Task: estimate the r²SCAN+U result for LaBiMn₂O₆ (#26).
Answer: net magnetization 0.76 T

Q: What does DFT-r2SCAN give for Mg₈Ni₂In (#12)?
A: The mean atoms-in-molecules (AIM) charge on Mg is 1.38 e, the mean atoms-in-molecules (AIM) charge on Ni is -4.10 e and the mean atoms-in-molecules (AIM) charge on In is -2.85 e.

Q: What does DFT-r2SCAN give for NdGa (#63)?
A: The ⟨ε2^inter⟩ (800–2500 nm) is 24.

Q: What does DFT-r2SCAN give for ScAuSb₂ (#129)?
A: The shear modulus μ is 20.3 GPa, the modulus of elasticity in tension is 56.1 GPa, the Poisson coefficient is 0.38, the density is 8.96 g/cm^3, the bulk modulus under hydrostatic loading is 78.4 GPa and the universal anisotropy is 0.39.